Computed values

Calculations on the F-for-O substitution in amorphous In-Zn oxide with 1 In to every 1 Zn (originally four-coordinate O site, 1.96 Å to Zn, 2.09 Å to In, 2.14 Å to In, 2.22 Å to Zn) with HSE06 (relaxed in HSE06) (remark: a learned potential made the glass; not checked against measurements; one site in one model; includes a lasting rearrangement of the glass) yield an E_CBM - E(-/+) of -1.24 eV.

With DFT (r2SCAN), we obtain for interstitial F in amorphous In-Ga oxide (In:Ga = 1:1) (at a site where it rests at charge -1 as a fluoride ion, with F bonded to In at 2.26 Å, In at 2.30 Å, Fermi level at the conduction band minimum, against ½F2) (remark: a learned potential made the glass; not checked against measurements; one site in one model) a defect formation energy, q = -1 of -3.03 eV.